First-principles data

non-crystalline In–Ga–Zn oxide with [In]:[Ga]:[Zn] = 1:3:6, nearest metal to an H on metal at an O vacancy holding two H (charge +2) by HSE06 on r2SCAN geometries (remark: such values missed their lab check; a learned potential made the glass; some sites aren't minima in HSE06; some sites include a lasting rearrangement of the glass) => absolute ⁷¹Ga C_Q (mean of 6 sites where that metal is Ga) 19.4 MHz, minimum absolute ⁷¹Ga quadrupolar coupling constant C_Q among 6 sites where that atom is Ga 11.4 MHz, maximum magnitude of C_Q(⁷¹Ga) over 6 such Ga sites 27.7 MHz, 1σ width of the distribution of ⁷¹Ga quadrupolar coupling magnitudes C_Q over 6 sites where that atom is gallium 5.3 MHz
V_O + H near the interface of a-ZrO$_2$ on a-Al$_2$O$_3$, 5.2 Å into the amorphous Al2O3 from interface 1 by HISS (remark: one site in one model; not checked against measurements) => energy released on binding a free H atom, with the defect in charge state 0 both before and after 2.17 eV
amorphous indium-zinc oxide (1:1 In:Zn), In atom (bonded to 5 O at 2.09 to 2.27 Å), defect-free, quenched sample 5 by r2SCAN with semicore states (remark: such values missed their lab check, which had only other elements; a learned potential made the glass) => quadrupole coupling constant C_Q of ¹¹⁵In -292 MHz
anatase TiO$_2$, N substituting for O, net spin 1 μB at charge +2 and 0 μB at charge +1, in a metastable form at charge +2 by HSE06 hybrid DFT (remark: one charge is never the lowest (negative U); such barriers missed their lab check, and real ones can be far lower) => classical electron capture barrier at charge +2 from the configuration coordinate diagram 0.00 eV, Marcus barrier for electron capture in charge state +2 0.00 eV
clean copper (100) surface, ordered monolayer of the phosphonic acid C2H7O3P (R-PO(OH)2 → RPO3H* + ½ H2, R = ethyl) by optB88-vdW on rev-vdW-DF2 geometries (remark: not checked against measurements; a small difference, which magnifies errors; at one density or more, a proton has passed between the heads, so the equation gives their average form) => grafting energy per additional molecule between grafting densities of 4.51 and 5.26 nm⁻² (negative = favourable) -1.8 eV
zircon-type HfSiO$_4$, Ti substituting for Hf adjacent to P substituting for Si, charge 0, spin 1/2, about C2v symmetry, nucleus: Si with 4 O at 1.63 Å, 3.5 Å from the atom with the most spin, mean of 2 alike by r2SCAN on HSE06 geometries => atomic spin population (Voronoi partitioning) 0.001 electrons
polar Pca2_1 Hf$_{0.5}$Zr$_{0.5}$O$_2$(001) slab between the Ti faces of two TiN(111) electrodes shorted together, 8 cation planes thick, ordered alloy, rock-salt TiN strained to fit the film, abrupt single-domain model, polarization counted from cubic fluorite, with Pt in place of the metal of the electrode's first plane at its top interface, polarized toward the top interface, at the interface that the polarization points away from by r2SCAN+rVV10 (remark: not checked against measurements; an electrode reconstructed) => number of contacts per unit area between film Hf and electrode Ti atoms 13.9 per nm², closest Hf(film)···Ti(electrode) contact 2.99 Å, average Hf–Ti contact length (Hf in the film, Ti in the electrode) 3.50 Å
2H-AlN, W substituting for Al, charge -1, spin 2, about Cs symmetry, nucleus: Al with 4 N at 1.85 to 1.90 Å, 3.17 Å from the atom with the most spin, mean of 2 alike by PBEsol on HSE06 geometries (remark: sensitive to the k-mesh; the sign means little, as η is near 1) => e²qQ/h of ²⁷Al 3.13 MHz
a-SiO$_2$ with OH (reconstructed) + 0.7 HCl nm⁻², recoil ejection of H from the surface, kick along the outward normal to the H atom and not to its ligands, which has 1 H-Cl bond to the surface or its ligands and lies 0.71 Å below the highest atom, 1.45 nm² cell at 0 K by r2SCAN meta-GGA (remark: not checked against measurements; a learned potential made the glass) => unrelaxed removal energy of neutral H (all atoms fixed) 4.72 eV
formation of [Cu(C$_6$H$_{18}$N$_4$)]⁺ from [Cu(H$_2$O)$_4$]⁺ and C$_6$H$_{18}$N$_4$ in water with loss of 4 H$_2$O, ligand, in any protonation state: triethylenetetramine by r2SCAN-D4/SMD//B3LYP-D4 with no outer waters (remark: the same calculation in ωB97M-V/SMD missed its lab check; the method's mean absolute error on like measurements is 10.1 log units) => log stability constant (log₁₀ K) at 25 °C 25.0
non-crystalline In–Ga–Zn oxide with [In]:[Ga]:[Zn] = 4:2:3, O atom (neighbours Ga at 1.90 Å (which has 4 O), Zn at 1.95 Å (4 O), In at 2.13 Å (4 O); 2.39 Å from the defect) at an O vacancy with one H 3.1 Å away (charge 0; as H on metal; the missing O was bonded to 1 In, 1 Ga and 2 Zn; the metals nearest to the vacant site are Zn at 1.9 Å, In at 2.2 Å, In at 2.4 Å, Ga at 2.7 Å and Ga at 3.4 Å) by r2SCAN meta-GGA (remark: a learned potential made the glass; it may ionize in a larger cell; this form is never the stable one in HSE06) => s-like net spin within the atom's PAW radius 0.004 electrons, n$_p$↑ − n$_p$↓ within the atomic PAW sphere 0.040 electrons
diamond-cubic Ge, F in an interstitial position adjacent to the vacancy, at the measured lattice, charge -1, spin 1, about Cs symmetry, nucleus: Ge with 3 Ge at 2.45 to 2.50 Å and 1 F at 2.74 Å, with the most spin, mean of 2 alike by PBEsol on HSE06 geometries (remark: the ground state is unsure; probably depends on the cell's size; not a gapped ground state in this method) => atomic spin population (Voronoi partitioning) 0.223 electrons
ordered Ga$_{0.25}$Al$_{0.75}$P [P$\bar{4}$3m], W in an interstitial position, an ordered alloy by r2SCAN meta-GGA => minimum W–Ga interatomic distance in charge state +3 2.60 Å, minimum W–Ga interatomic distance in charge state +2 2.52 Å, minimum W–Ga interatomic distance in charge state +1 2.51 Å, minimum W–Ga interatomic distance in charge state 0 2.48 Å
In2O3 (Ia-3) with Ce on 3.12% of the In sites (9.5×10²⁰ cm⁻³), periodic array of neutral dopants, site beside 6 O, at the undoped r2SCAN lattice, site symmetry 2, no spin-orbit coupling by r2SCAN meta-GGA (remark: not checked against measurements; another form is close in energy, and other methods may prefer it; dopant states pin the Fermi level, so the carrier count is an estimate) => M$_{tot}$ per dopant -0.48 Bohr magnetons, magnetic moment of the cerium atom -0.47 Bohr magnetons, local magnetic moment on the neighbors of Ce 0.04 Bohr magnetons
P diffusion along the coincidence interface of Mo(001) with TiN(001), matched at 8:9 surface cells, rotated by 45°, TiN strained by -0.7% and -0.7% by RPBE (remark: the same calculation in r2SCAN missed its lab check; an idealized interface) => segregation energy relative to the most stable site in bulk Mo (negative = favourable) -2.41 eV
the gas-phase dissociation Te(NH2)(NEt2)⁻ → Te(NEt2) + NH2⁻ by ωB97M-V//ωB97X-D3(BJ) (remark: not checked against measurements) => D(0 K) 1.83 eV